Simulation summary

compound & case & theory & remark & result \\
\hline
gaseous NbF2Cl & name: chlorodifluoroniobium & ωB97M-V without VV10//ωB97X-D3(BJ) & - & dipole moment 1.51 D \\
the reaction cyclo[CH2CH2CH2CHCHCH]* → chd* + H* on Rh(111) & chd: 1,3-cyclohexadiene & harmonic transition-state theory on rev-vdW-DF2 & this method missed its lab check on barriers & log10 of the forward rate constant in s⁻¹ (200 °C) 8.7; log10 of the forward rate constant in s⁻¹ (300 °C) 9.4; log10 of the forward rate constant in s⁻¹ (400 °C) 10.0; log10 of the backward rate constant in s⁻¹ (300 °C, per site at unit coverages) 6.7 \\